First-principles data

## SiO2 on (001)-oriented Si, mean line of the regular Si atoms inside the amorphous SiO2 in a stack
r²SCAN ΔSCF on HSE06 geometries results
remark: one small model of the interface; the frozen core made Si's shifts 12% too large in test molecules; includes this model's interface dipole
Si 2p core-electron binding energy shift (ΔCEBE), with the average inside the silicon set to zero: 4.21 eV

## a-SiO2 on a-InGaZnO4 (model 2), Si atom (bonded to 3 O at 1.62 to 1.64 Å and 1 In at 2.65 Å; 1.3 Å from the defect's centre; 1.2 Å into the amorphous SiO2 from the interface) at an O vacancy (charge 0; 0.4 Å into the amorphous SiO2 from the interface) in a stack
r²SCAN ΔSCF on HSE06 geometries results
remark: atoms' shifts narrowly missed their lab check; one small model of the interface; includes a wider rearrangement of the stack; the frozen core made Si's shifts 12% too large in test molecules
Si 2p core-electron binding energy shift (ΔCEBE), zeroed at the interior average of the amorphous SiO2 film without the defect: -1.12 eV